Simulation summary

Formula & Space group & System & Method & Remark & Result \\
\hline
the reaction acac* + H2O* → Hacac* + OH* on Rh(211) & - & Hacac: acetylacetone (enol), acac: acetylacetonate & harmonic transition-state theory on rev-vdW-DF2 & this method missed its lab check on barriers & base-10 logarithm of the per-site forward rate constant in s⁻¹ at 200 °C and unit coverages 9.8; base-10 logarithm of the per-site forward rate constant in s⁻¹ at 300 °C and unit coverages 10.1; base-10 logarithm of the per-site forward rate constant in s⁻¹ at 400 °C and unit coverages 10.3; log10 of the site-normalized backward rate constant in s⁻¹ at unit coverages, 300 °C 9.9 \\
RuCp2 adsorbed on diamond(100)-(2×1), with one H on each dimer atom & - & adsorbed without dissociation, 0.99/nm² & HSE06-D3//r²SCAN+rVV10 & not checked against measurements & electronic adsorption energy ΔE_ads, exothermic negative -0.50 eV \\
Hf0.5Zr0.5O2 (polar orthorhombic Pca2₁) doped with Sr on 3.12% of the cation sublattice and charge-balanced by vacancies on 1.56% of O sites & - & biaxially strained (0%) (111) film, one Zr16Hf15SrO63 special quasi-random supercell, monodomain state, direction 1 the long axis and direction 3 the polar axis, with P measured from fluorite & r²SCAN & not checked against measurements & piezoelectric tensor component e33 -1.32 C m⁻²; piezoelectric tensor component e31 -1.69 C m⁻²; piezoelectric tensor component e32 -1.70 C m⁻²; piezoelectric tensor component e15 -0.29 C m⁻²; piezoelectric tensor component e24 0.60 C m⁻² \\
[Mg(OH)2(H2O)4] in aqueous solution & - & distorted octahedral singlet complex & B3LYP-D4/C-PCM with no outer waters & - & max. harmonic vib. freq. 3841 cm-1 \\
electron-induced heterolytic cleavage OsOCl → OsO⁺ + Cl⁻ in the gas phase & - & - & PBE0-D3(BJ)//ωB97X-D3(BJ) & not checked against measurements; a ground state's spin is unsure & thermochemical onset at 0 K 9.83 eV \\
a-Al2O3 with a surface OH coverage of 7.2 per nm² & - & reaction Mo(MeCp)(CO)2(NO) → Mo(MeCp)(CO)(NO)* + CO (Mo(MeCp)(CO)2(NO) = dicarbonyl(methylcyclopentadienyl)(nitrosyl)molybdenum) at a full inhibitor layer of (dimethylamino)trimethylsilane (bound by SiMe3(NMe2) + H* → SiC3H9* + C2H7N; 2.7 per nm²), less one molecule per cell,, surface cell area 1.11 nm², p = 10 Pa & transition-state theory on r²SCAN+rVV10 & not checked against measurements; from a constrained structure, not a true saddle; one patch of a glass that a learned potential made; the slab has a lower form; the true top may be higher; with estimated vibrations & log10 of the site-normalised net rate (s⁻¹) at 150 °C, parallel reactions not considered -2.3; log10 of the site-normalised net rate (s⁻¹) at 250 °C, parallel reactions not considered -2.3; log10 of the site-normalised net rate (s⁻¹) at 350 °C, parallel reactions not considered -2.4 \\
ZrHfO4 & No. 7 & (Al_Zr + Al_Zr) complex, polar orthorhombic phase, Hf and Zr in alternate (001) planes, charge -2, atom: O with 1 Al at 1.85 Å and 2 Hf at 2.01 to 2.13 Å, 1.8 Å from the defect & PBEsol ΔSCF on r²SCAN geometries & such values missed their lab check & O 1s XPS chemical shift vs. the equivalent site in the defect-free crystal -1.00 eV; ΔEB(O 1s) relative to the perfect-crystal O site average -0.78 eV \\
6-cation-layer rutile (P42/mnm) TiO2(100) slab in vacuum & - & double-sided adsorption, 3 NH3 per side per (2×2) cell of 54 Å² & LDA on r²SCAN+rVV10 geometries & not checked against measurements & surface energy σ (mean of both faces, relative to the crystal and free NH3 at 0 K) -0.2 J/m2; adsorption energy per NH3 relative to the bare film (negative if favorable) -1.407 eV \\
gas-phase reaction ScCl3 → ScCl2 + Cl & - & - & r²SCAN+rVV10//PBE0-D3(BJ) & not checked against measurements & reaction enthalpy ΔrH at T = 298 K 502.3 kJ mol⁻¹ \\
isolated H⁰–Mn⁰ atom pair & - & ΔE = E_pair − ΣE_atom, lowest electronic state identified & scalar-relativistic LDA & not checked against measurements & potential energy of interaction with the atoms 0.6 Å apart 34.90 eV; potential energy of interaction with the atoms 0.7 Å apart 19.77 eV; potential energy of interaction with the atoms 0.8 Å apart 11.09 eV; potential energy of interaction with the atoms 0.9 Å apart 5.794 eV; potential energy of interaction with the atoms 1 Å apart 2.455 eV; potential energy of interaction with the atoms 1.1 Å apart 0.344 eV \\
amorphous phase of In-Ga-Zn-O with 1:4:1 cation stoichiometry & - & Zn atom (bonded to 4 O; 3.51 Å from the defect) at interstitial H (charge -1; as H on metal; nearest metals Ga at 1.6 Å, Ga at 2.5 Å, In at 2.7 Å, Ga at 2.9 Å and Ga at 3.4 Å) & r²SCAN & such values missed their lab check; a learned potential made the glass; usually not the lowest form at this charge & C_Q(⁶⁷Zn) -26.2 MHz; EFG tensor asymmetry 0.85 \\
transition structure for the gas-phase insertion reaction between PtCl2(CO)2 and SiF2 to give Pt(SiClF2)Cl(CO)2 & - & singlet PES & ωB97X-D3(BJ) & - & Pt-Cl distance (breaking bond) 2.41 angstrom; Mayer bond order of the scissile platinum–chlorine bond 0.58; Pt···Si separation in the nascent bond 2.66 angstrom; MBO(Pt···Si) for the bond being formed 0.33; Si···Cl separation in the nascent bond 2.61 angstrom; MBO(Si···Cl) for the bond being formed 0.40 \\
AlNi & No. 221 & Zr_Ni at the (110) APB, displacement vector 1/2[1-11], after lateral displacement from the ideal structure & r²SCAN & - & nearest-neighbour distance of Zr at the site closest to the fault plane 2.59 angstrom; net atomic charge of Zr from Bader analysis, far from the fault 0.82 e; Zr nearest-neighbour distance far from the fault plane 2.666 angstrom; defect relaxation volume away from the fault, in the bulk-like region 17.0 Å^3 \\
H-covered GaN(0001) & - & reaction SiH2(g) + H* → SiH3* (insertion in a surface bond) at a surface Ga atom, H on three top atoms in four, 1.05 nm² cell & transition-state theory on RPBE//r²SCAN+rVV10 & not checked against measurements & lg(k/s⁻¹), adsorbed state → TS, at 700 °C 10.3; lg(k/s⁻¹), adsorbed state → TS, at 900 °C 10.7; lg(k/s⁻¹), adsorbed state → TS, at 1100 °C 11.0 \\
bare Ru(0001) & - & reaction AlMe3 → C3H8Al* + H* (by C-H scission; AlMe3 = trimethylaluminium), 1.01 nm² cell, gas at 10 Pa & transition-state theory on optB88-vdW//r²SCAN+rVV10 & r2SCAN+rVV10 missed its lab check on sticking probabilities; a lower path may exist; other bonds change too; with estimated vibrations & log10 kr (reverse reaction, kr in s⁻¹) at 250 °C 0.6 \\
first intermediate in the aqueous cleavage of the Si-Si bond of Si(NH2)3-SiH3 (a cluster model of silicon-rich nitride) by HF & - & 3 further explicit waters, etchant at 1 mol/L, associative path; at this point: adduct & ωB97M-V/SMD//B3LYP-D4 & - & Si–Si(leaving group) Wiberg bond index 0.86; IAO-derived charge of the silicon center 1.39 e; IAO charge on the leaving Si 0.27 e; WBI(Si–O, new bond) 0.45 \\
Mo(C6H6)(CO)2 + NH3 → MoH(C6H6)(NH2)(CO)2 (gas phase, oxidative addition) & - & - & ωB97M-V//ωB97X-D3(BJ) & - & transmission coefficient κ (Eckart tunneling, highest TS, 100 °C) 1.9; transmission coefficient κ (Eckart tunneling, highest TS, 200 °C) 1.5; transmission coefficient κ (Eckart tunneling, highest TS, 300 °C) 1.3; transmission coefficient κ (Eckart tunneling, highest TS, 400 °C) 1.2 \\
amorphous gallium-zinc oxide (1:1 Ga:Zn) & - & O atom (bonded to 3 Ga; 2.78 Å from the defect) at interstitial H (charge +1; as a hydroxyl; nearest metals Ga at 2.4 Å, Ga at 2.5 Å, Ga at 2.5 Å, Zn at 2.6 Å and Zn at 2.7 Å) & HSE06 on r²SCAN geometries & such values missed their lab check; a learned potential made the glass & C_Q(¹⁷O) 4.57 MHz \\
amorphous In-Ga-Zn oxide (In:Ga:Zn = 5:1:3) & - & O atom (of those within 4 Å) whose 1s level changes most at an O vacancy holding one H (charge +1) & r²SCAN ΔSCF & not checked against measurements; a learned potential made the glass; without the cell's charged background, about 0.2 eV higher per unit of positive charge; some sites aren't minima in HSE06; some sites include a lasting rearrangement of the glass & avg. ΔBE(O 1s) (12 sites, vs. mean O BE of the defect-free film) 0.09 eV; lowest O 1s core-level shift among 12 sites, relative to the mean O 1s binding energy of the defect-free film -0.70 eV; O 1s BE shift vs. the defect-free film's O mean (highest of 12 sites) 0.58 eV; ΔEB(O 1s) relative to the O average in the defect-free film (mean of the 3 sites coordinated to 2 In, 1 Ga and 1 Zn) 0.36 eV; mean O 1s binding-energy shift of the 3 sites coordinated by 3 In and 1 Zn, referenced to the mean for O in the defect-free film 0.07 eV \\
rearranged form of amorphous Si3N4 with F and NH, after replacing 5.2 N per nm² by 3 F each & - & reaction N(surface) + 3/2 F2(g) → 3 F(surface) + 1/2 N2(g), cell area 1.16 nm² & r²SCAN+rVV10 & not checked against measurements; a rebuilt layer, which a real surface needn't reach; its edge-sharing tetrahedra may be unusually reactive; one patch of a glass that a learned potential made & average ΔE of reaction over the coverage range from zero to the present coverage -11.00 eV \\
adsorbed CH3C(CH3)N on Mo(321) & - & - & optB88-vdW//rev-vdW-DF2 & the same calculation in rev-vdW-DF2 missed its lab check & formation energy E_f with respect to gaseous CH4, NH3 and H2 0.75 eV \\
PhSH adsorbed on bare W(110) & - & coverage 0.88 per nm², reacted: split into C6H5S (on W) and H (on W), 1 S-H bond opened & rev-vdW-DF2 & the same calculation in r2SCAN+rVV10 missed its lab check; other products may be lower & energy of reactive adsorption from the gas phase, negative for exothermic adsorption -5.24 eV \\
amorphous phase of In-Ga-Zn-O with 1:3:2 cation stoichiometry & - & Zn atom (neighbours O at 1.93, 2.05 and 2.08 Å; nearest metal Zn at 2.82 Å; 2.65 Å from the defect) with the most spin in its sphere at an O vacancy holding one H (charge 0; as H on metal; the missing O was bonded to 2 Ga and 1 Zn; nearest metals Ga at 1.8 Å, Ga at 1.9 Å, Zn at 2.6 Å, Ga at 3.5 Å and Zn at 3.6 Å) & LAK on r²SCAN geometries & not checked against measurements; a learned potential made the glass; the isotropic part lacks core polarization; this form is never the stable one in HSE06 & isotropic value of the ⁶⁷Zn hyperfine A tensor 438 MHz; ⁶⁷Zn hyperfine tensor eigenvalue closest to zero 426 MHz; ⁶⁷Zn hyperfine principal value (intermediate in magnitude) 428 MHz; principal value of A(⁶⁷Zn) with the largest magnitude 459 MHz \\
the gas-phase dissociative electron attachment e⁻ + OsF → Os + F⁻ & - & - & r²SCAN-D4//ωB97X-D3(BJ) & not checked against measurements; includes a large, rough spin-orbit shift & thermochemical onset at 0 K 1.53 eV \\